GGA-PBE gives Al2SbBi in Pm (remark: doubtful: it includes the strain energy of another functional's geometry) a ΔE relative to the Pm ordered structure (44% unlike pairs) of -0.117 meV/atom.

MACE-MPA-0 (machine-learned potential) predicts that Ge4SSe2Te in Cm (remark: doubtful: it includes the strain energy of another functional's geometry) has a ΔE relative to the Pm ordered structure (44% unlike pairs) of 2.012 meV/atom.

GGA-PBEsol gives AlGaP2 in Pm (Pm ordering, 56% unlike pairs) a ΔE relative to the Pm ordered structure (44% unlike pairs) of 0.554 meV/atom.

GFN1-xTB (tight binding) gives In2PAs in Pm (Pm order with 56% unlike pairs) a ΔE relative to the Pm ordered structure (44% unlike pairs) of -3.215 meV/atom.

PBEsol+D3 predicts that InAlN2 in Pm (Pm ordering, 56% unlike pairs) (remark: doubtful: it includes the strain energy of another functional's geometry) has a ΔE relative to the Pm ordered structure (44% unlike pairs) of 20.66 meV/atom.